Simulation summary

With HSE06, we obtain for Zn4Te3Se in #215 (remark: doubtful: it includes the strain energy of another functional's geometry) a formation energy referenced to the F-43m phases of ZnTe and ZnSe of 17.13 meV/atom. With B1WC, we obtain for Zn2TeSe in #115 (remark: doubtful: it includes the strain energy of another functional's geometry) a formation energy referenced to the F-43m phases of ZnTe and ZnSe of 23.79 meV/atom.